Computed values

r2SCAN run on AlPN2 (space group No. 187), with the lattice vectors of AlBN2 finished: calculated band gap = 0.00 eV
PBEsol run on LuYOsCu (space group F-43m) (remark: without LO-TO splitting) finished: highest phonon wavenumber at q = 0 (without LO–TO splitting) = 184 cm-1